Task: estimate the PBEsol ΔSCF on r2SCAN geometries result for an O atom (bonded to 1 Al at 1.88 Å and 3 Mo at 2.06 to 2.17 Å; 1.2 Å outside the electrode's outer plane) in a stack of Mo(110)–amorphous Al₂O₃–Mo(110) junction with O added at an areal density of 6.2 nm⁻² (remark: atoms' shifts narrowly missed their lab check; one small model of the interface; the stack has a lower, rebuilt form; the shift's zero is unsure by a few tenths of an eV).
Answer: core-level shift (CLS) of O 1s from its mean binding energy in amorphous Al₂O₃ between 3 and 5.5 Å from the metal -0.80 eV, initial-state contribution to the O 1s core-level shift relative to the mean line in the amorphous Al₂O₃ at 3 to 5.5 Å from the metal 0.72 eV and core-hole screening contribution to the O 1s shift with respect to the average line in the amorphous Al₂O₃ between 3 and 5.5 Å from the metal -1.52 eV

Task: estimate the HSE06 on r2SCAN geometries result for a Zn atom (neighbours O at 1.89, 2.04 and 2.09 Å; nearest metal Zn at 2.56 Å; 2.07 Å from the defect) at an O vacancy (charge +1; the missing O was bonded to 1 In, 1 Ga and 2 Zn; nearest metals Zn at 1.8 Å, Zn at 2.1 Å, In at 2.1 Å, Ga at 2.4 Å and Zn at 3.5 Å) in amorphous oxide with a metal composition of In:Ga:Zn = 1:1:2 (remark: a learned potential made the glass; it may ionize in a larger cell; this form is never the stable one in HSE06).
Answer: site-projected s spin magnetisation (PAW sphere) 0.049 electrons, l = 1 projected spin population in the atom's PAW augmentation sphere 0.050 electrons and d component of the site-projected spin magnetisation (PAW sphere) 0.012 electrons

Task: estimate the r2SCAN on r2SCAN+rVV10 geometries result for a Xe atom (bonded to Ni of the surface) of reacted XeF2 (split into Xe (on Ni) and 2 × F (on Si)) on clean (010) face of orthorhombic NiSi (Pnma, shortest axis b) (coverage 0.89 per nm²) (remark: the thin slab distorts; the surface is metastable, as it has a lower form; other products may be lower).
Answer: Xe Bader charge (ground state) 0.06 e, Bader atomic charge q(Xe) in the core-hole final state, hole charge counted 0.83 e and core-hole-induced increase in the adsorbate's Bader electron count (overestimates CT) 0.27

Task: estimate the rev-vdW-DF2//r2SCAN+rVV10 result for InCl3 adsorbed on amorphous InGaZnO4 with 6.9 OH per nm² (coverage 0.86 per nm², intact) (remark: not checked against measurements; partly dissociated, with a bond stretched by over 18%; one small patch, and a learned potential made the glass; counts from the monomer, though the vapour can be largely dimers; the surface is metastable, as it has a lower form; a bond of the surface opens).
Answer: binding energy to the surface (negative if bound) -2.42 eV